- Al<sub>3</sub>Y<sub>2</sub> (Immm): r2SCAN bulk resistivity times mean free path along the axis where the product is largest 33.7 ×10⁻¹⁶ Ω m², current spin polarisation P -7 %
- Au<sub>4</sub>MgSrZn<sub>2</sub> (R-3m): r2SCAN bulk resistivity times mean free path along the axis where the product is largest 30.6 ×10⁻¹⁶ Ω m²
- AuPdW (P4/nmm): r2SCAN bulk resistivity times mean free path along the axis where the product is largest 25.7 ×10⁻¹⁶ Ω m²
- Sr4AgIn3 (P4/mmm): r2SCAN bulk resistivity times mean free path along the axis where the product is largest 22.5 ×10⁻¹⁶ Ω m²